First-principles data

At the r²SCAN+SOC level, hafnium-site magnesium in B2Hf in P-3m1 (substituted fraction x = 1/18) shows an average DOS within approximately ±0.4 eV of the Fermi level of 0.071 states/eV per atom.

At the HSE06 hybrid DFT level, Rh2SnY3(101) in P4/mmm (film 9.7 angstroms in thickness) (remark: doubtful: it includes the strain energy of another functional's geometry) shows a γ_surf of 1.34 J m⁻².

At the HSEsol level, gold-site palladium (5-fold site) in AgAu3La2Si4 in P-4m2 (substituted fraction x = 1/12) shows an average DOS within approximately ±0.4 eV of the Fermi level of 0.271 states/eV per atom.

At the r2SCAN meta-GGA level, oxygen-site fluorine (site 3 of 3) in INaO6Pb2 in P2_1/c (substituted fraction x = 1/24) shows a substitution energy of -0.66 eV.

According to r2SCAN meta-GGA, the neutral scandium self-interstitial in Fe2O6ScSn in R3 (40 atoms per supercell) has a spin polarisation of the electronic states near the Fermi level of 7.27 % and a largest single-site spin moment (m_max) of 3.586 μB.

At the HSE06 hybrid DFT level, a 2D form of Cr3Te8Ti in R-3m (2 ML) shows a largest single-site spin moment (m_max) of 3.225 μB.

At the HSE06 hybrid DFT level, InGa6P7 in R3 shows a formation energy per atom of -0.48 eV per atom.

At the r2SCAN meta-GGA level, silicon-site arsenic (next to 6 Co, 1 Fe and 6 Si) in Co3FeSi4 in R3 (substituted fraction x = 1/16) shows an average DOS within approximately ±0.4 eV of the Fermi level of 0.395 states/eV per atom, a spin polarisation of the electronic states near the Fermi level of -27.92 %, a total magnetic moment per cell of 4.163 μB and a largest single-site spin moment (m_max) of 1.021 μB.